First-principles data

one Nb atom on free-standing pristine monolayer 1H-MoTe2 by rev-vdW-DF2 on r2SCAN+rVV10 geometries (remark: the same calculation in r2SCAN+rVV10 missed its lab check; the top is a crossing of two electronic states) → energy of the transition state for crossing the sheet, with the free atom as zero -2.01 eV